DFT results

Be2SeS (P-4m2); PBE+D4; average high-frequency dielectric constant: 5.652; n_∞ (orientational average): 2.377; extraordinary minus ordinary refractive index: 0.000
Zr5Al2C3 (C2/m), N(C) (site 2 of 2), substituted fraction x = 1/9; DFT (PBEsol); unit-cell parameter a: 5.708 Å; unit-cell parameter b: 3.296 Å; c: 17.18 Å; avg. dopant–NN distance (6 neighbors): 2.265 Å; relative variation of the volume per atom: -0.790 %
L21 TiFe2Sn, (110)-oriented surface, t_film = 4.2 Å; DFT (PBEsol) (remark: doubtful); net magnetic moment μ: 0.5 μ_B/atom
MoWS4 (Cm), sheet, 3-layer stack; PBE+D3(BJ) (remark: doubtful); CBM effective mass: 0.80 m_e
AlIn2GaAs2Sb2 (Pmm2); r2SCAN meta-GGA (remark: doubtful: it includes the strain energy of another functional's geometry); energy of mixing ΔE_mix (reference states: In3GaAs2Sb2 and Al3GaAs2Sb2, both in space group Pmm2): 6.426 meV atom⁻¹
In3AlN3P (Pm), neutral V(N) (site 1 of 3), 32-atom cell, μ_i = μ_i(pure element); DFT-LDA (remark: doubtful: it includes the strain energy of another functional's geometry); defect formation energy: 2.5 eV
Fe2CoNi (Pmmm), (110)-oriented surface, t_film = 4.0 Å; DFT-LDA (remark: doubtful: it includes the strain energy of another functional's geometry); surface energy γ: 3.0 J/m2
ZrPdTe4 (C2/m); WC (remark: doubtful: it includes the strain energy of another functional's geometry); formation energy per atom: -0.5 eV/atom
Ag3Al (I4/mmm), (100)-oriented surface, t_film = 4.0 Å; DFT (PBEsol); surface energy γ: 1.1 J/m2
L10 CoPt (P4/mmm), (101) surface, 10.9 Å film; PET-OMat-S (machine-learned potential); surface energy γ: 1.7 J/m2
PbSnSTe (R3m), (11-20)-oriented surface, t_film = 4.3 Å; PW91; EA: 3.5 eV
cubic MoO3, Ta(Mo), substituted fraction x = 1/8; DFT (PBEsol); substitutional energy: -1.6 eV
ZrAgGe (I4/mmm); DFT (PBE) (remark: doubtful: it includes the strain energy of another functional's geometry); formation energy per atom: -0.5 eV/atom
In3Ga2As5 (Cm), neutral V(In) (site 2 of 3), 30-atom cell, μ_i = μ_i(pure element); SevenNet-0 (machine-learned potential); defect formation energy: 1.9 eV
Mg (R-3m); LDA (VWN); density of states N(E) averaged over approximately E_F ± 0.2 eV: 0.404 states/eV per atom
B4 MgO, (11-20)-oriented surface, t_film = 6.6 Å; r2SCAN+D4; surface energy γ: 1.6 J/m2 [measured: MgO (Fm-3m): surface energy = 1.2 J/m² (single crystal, solid-vapour)]
Hf3ZrSe8 (P2/m), sheet, 2-layer stack; HSE06 hybrid DFT; EA: 4.9 eV
hcp La; DFT-LDA; density of states N(E) averaged over approximately E_F ± 0.2 eV: 1.761 states/eV per atom; average v_F: 3.878 10⁵ m/s
Co (Fm-3m), (111) surface, 16.0 Å film; DFT (PBE); density of states N(E) averaged over approximately E_F ± 0.2 eV: 0.994 states/eV per atom; spin polarisation of the electronic states near the Fermi level: -69.16 %; maximum atom-resolved spin moment: 1.774 μB
NiPt, (110) film, thickness ≈ 8 Å, indexed as {100} in the underlying cubic cell, Cu substituted for the outermost Pt; DFT (PBEsol); net magnetic moment μ: 0.4 μ_B/atom
InGaNAs (P3m1), neutral V(As), 36-atom cell, μ_i = μ_i(pure element); DFT-LDA (remark: doubtful: it includes the strain energy of another functional's geometry); defect formation energy: 2.2 eV
TaPO (P2_1/c); DFT (PBE); unit-cell parameter a: 5.953 Å; unit-cell parameter b: 5.676 Å; c: 5.220 Å; mass density: 8.684 g/cm^3; avg. NN distance r_NN: 2.181 Å; conventional-cell β: 98.72 °
In2SeS (P6_3mc), sheet, 2-layer stack; DFT-LDA (remark: doubtful); ionization energy: 6.4 eV
Sn8Se3S5 (Cm); MACE-MPA-0 (machine-learned potential) (remark: doubtful: it includes the strain energy of another functional's geometry); energy of mixing ΔE_mix (reference states: SnS and SnSe, both in space group Pnma): 3.362 meV atom⁻¹